First-principles data

crystal	symmetry	system	theory	remark	result
In₅Se(010) surface	No. 8	5.8 Å thick film	DFT-r2SCAN	doubtful	electronic density of states near the Fermi level (within about 0.2 eV) 0.324 states/eV per atom
Mg₂Hg₄S₂TeSe₃	No. 8	-	DFT (LDA)	doubtful: it includes the strain energy of another functional's geometry	formation enthalpy -0.6 eV atom⁻¹
ordered Mg₀.₂Cd₀.₄Hg₀.₄S(100) surface	No. 119	6.2 Å thick film	DFT-PBEsol	-	ionisation energy 5.6 eV
Ta₂Cr₃Mn	No. 65	-	PET-OMat-S (machine-learned potential)	-	bulk elastic modulus 132 GPa
SrPd₂Sb(100) surface	No. 62	3.9 Å thick film	DFT-HSE06	-	calculated E_gap 0.0 eV
TiRuZn	No. 107	-	ωB97X	-	calculated maximum bandgap in the neighbourhood of the Fermi energy 4.515 eV; calculated ε(lowest unoccupied) − ε(highest occupied) 4.515 eV
Cu₃SbTe₄	No. 31	Mo(Sb) center, substitution level 1/4	DFT-r2SCAN	-	electronic density of states near the Fermi level (within about 0.4 eV) 0.373 states/eV per atom
RbNaTeBr₆	No. 149	Oᵢ[0] center, 27-site supercell, all Δμ = 0 relative to the elemental phases	LAK	doubtful: it includes the strain energy of another functional's geometry	formation energy 0.0 eV
MnFeAs(110) surface	No. 216	7.7 Å thick film	DFT-PBEsol	doubtful	nearest-neighbor distance averaged over all atoms 2.279 Å; film thickness t from the outermost nuclear positions 5.946 Å; separation of the closest pair of atoms 2.148 Å
ordered LaIn₀.₅Ga₀.₅	No. 225	-	r²SCAN+D3(BJ)-ATM	-	V/N 29 Å3/atom
BaMgAg2V2O8	P-3	-	DFT-PBEsol	-	formation enthalpy -2.2 eV atom⁻¹
BeH2	I-42d	(110) surface, 8.3 Å film	mTASK	-	electron affinity (EA) 0.5 eV
Ba₂Ca₃Ag₂(110) surface	No. 12	4.2 Å thick film	DFT-PBEsol	-	work function φ 2.5 eV
Sr3Co2RhIr3Ge6	F222	-	DFT-r2SCAN	-	V/N 19 Å3/atom
Hf₅Fe₄Zn(101) surface	No. 123	12.2 Å thick film	DFT-r2SCAN	-	electronic density of states near the Fermi level (within about 0.2 eV) 0.626 states/eV per atom
L12 AuCu3	Pm-3m	Li substituting for Au, 1 in 8	DFT-r2SCAN	-	electronic density of states near the Fermi level (within about 0.4 eV) 0.278 states/eV per atom